ordered BeGe0.5Si0.5N2 (#26)
functional: HSE06
net magnetization: 0.0 μB/atom